First-principles data

formula; symmetry; system; theory; remark; direct multiphonon capture cross-section at 300 K (electron capture at charge 0) [cm²]; direct multiphonon capture cross-section at 150 K (electron capture at charge 0) [cm²]; direct multiphonon capture cross-section at 450 K (electron capture at charge 0) [cm²]; direct multiphonon capture coefficient at 300 K (electron capture at charge 0) [cm³/s]; activation energy of the capture cross-section near 300 K (electron capture at charge 0) [eV]
monoclinic hafnium oxide; P21/c; hydrogen interstitial complexed with the fluorine interstitial (H_i–F_i), spin magnetic moments of 0 and 1 μB in charge states 0 and -1, respectively; HSE06 + one-dimensional multiphonon theory; "one charge is never the lowest (negative U); from an extrapolated curve; such values missed their lab check badly, and real capture can be far faster"; 2.6e-16; 2.3e-17; 8.3e-16; 2.4e-09; 0.08